When orthorhombic Si₂CGe [#26] (-1% isotropic strain within the (100) plane) is calculated with DFT (PBEsol), the calculated band gap is 0.0 eV.

When orthorhombic TaNbMn [#74] is calculated with DFT (r2SCAN), the density of states within about 0.2 eV of the Fermi level is 0.734 states/eV per atom, the spin polarisation near the Fermi level is 33.06 % and the largest spin moment on one atom is 1.735 μB.

When orthorhombic InAl₃PAs₃ [#25] is calculated with DFT (PBEsol), the volume is 23 Å³ per atom.

When FeCo2PtN [P4/mmm] is calculated with HSE12, the calculated band gap is 0.0 eV.

When hexagonal lutetium(III) fluoride (LuF₃) [#194] is calculated with AM05+U, the calculated band gap is 7.5 eV.

When C2Br6Zn [P21/c] (at 2 GPa) is calculated with HSE12, the calculated smallest direct gap is 4.026 eV.

When monoclinic PbHfSiO₅ [#15] (+0.75% isotropic strain within the (100) plane) is calculated with hybrid DFT (HSE06), the calculated smallest direct gap is 4.914 eV and the hole mass (harmonic mean over directions) is 1.208 m_e.

We ran DFT (PBEsol) on K2HfTaO6 [P4/mmm] (remark: without LO-TO splitting) and found that its highest zone-center phonon is 807 cm⁻¹.